DFT results

* CH3CH(CH3)NCHCNC(CH2)CH2 adsorbed on the Ni(111) surface: rev-vdW-DF2 shortest C–Ni bond length between adsorbate and surface 1.89 Å, shortest N–Ni bond length between adsorbate and surface 1.93 Å, longest C-C bond length in the adsorbate 1.53 Å, maximum C–N bond distance in the adsorbate 1.50 Å
* benzene adsorbed on bare NiSi(010), in the setting Pnma, whose b is the shortest axis, coverage 0.89 per nm², intact: r2SCAN+rVV10 (remark: the thin slab distorts; the surface is metastable, as it has a lower form) shortest bond from adsorbate C to surface Ni 2.10 Å, shortest bond from adsorbate C to surface Si 2.03 Å, largest C-C bond length change upon adsorption 0.127 Å, largest change in C-H bond length on adsorption 0.015 Å
* CH3 adsorbed at the bare (110) facet of NiAl, coverage 1.08 per nm², intact: r2SCAN+rVV10 shortest bond from adsorbate C to surface Ni 2.24 Å, shortest bond from adsorbate C to surface Al 2.16 Å, largest change in C-H bond length on adsorption 0.029 Å
* cyclo[C(CH2CH3)(SiCl3)CHCHCHCH] adsorbed on Ni-terminated δ-Ni2Si(100) (axes b < a < c): rev-vdW-DF2 shortest C–Ni bond length between adsorbate and surface 2.08 Å, longest C-C bond length in the adsorbate 1.53 Å, d(C–Si) in the adsorbate 1.94 Å, d(Si–Cl) in the adsorbate 2.06 Å